| formula | space group | theory | result |
|---|---|---|---|
| ZrTa2Nb2 | C2/m, #12 | PET-OMAD-S (machine-learned potential) | arithmetic mean of the Voigt and Reuss shear moduli 22.17 GPa; modulus of elasticity (Hill average) 63.17 GPa; VRH Poisson's ratio 0.424; v_L (polycrystal) 3.816 km/s; S-wave velocity of the polycrystalline material 1.383 km/s; Θ_D (elastic) 177.4 K |
| SrNb2O6 | C2/m, #12 | PBEsol | arithmetic mean of the Voigt and Reuss shear moduli 46.12 GPa; modulus of elasticity (Hill average) 119.2 GPa; VRH Poisson's ratio 0.292; v_L (polycrystal) 5.792 km/s; S-wave velocity of the polycrystalline material 3.138 km/s |